- Sc3InN4 (11-20) (R-3m), 6.4 Å thick layer: PBEsol avg. NN distance r_NN 2.083 Å, slab thickness between the outermost nuclei 4.804 Å, closest atom–atom distance 2.043 Å
- 2H β-GaSe, isolated sheet, layer count 4: PBE+D3(BJ) electron affinity 4.08 eV; vs experiment: GaSe (phase not stated): electron affinity 3.35 eV
- Li21Al2Ga12 (P1), intermediate defect pair: PET-MAD-S 1.6 (machine-learned potential) energy of the pair relative to the two isolated defects -0.003 eV
- α-quartz GeO2 (0001), 11.4 Å thick layer: PBE specific surface energy 0.49 J/m²
- MgPd5P (P4/mmm), lithium substituting for magnesium, 1 out of 4: PBEsol ΔE_sub 1.27 eV
- Cd2SSe (R3m), fluorine substituting for sulfur, 1 out of 7: PBEsol cell parameter a 4.221 Å, unit-cell edge length c 20.51 Å, ⟨d_NN⟩ (dopant site, 4-fold coordination) 2.671 Å, atomic volume change ΔΩ/Ω_0 0.693 %
- Ba2NaAgCu2O4 (P-1): MACE-MPA-0 (machine-learned potential) ΔH_f -1.50 eV/atom
- In2Ga2AlP5 (R3m): PBE cell parameter a 4.019 Å, unit-cell edge length c 49.38 Å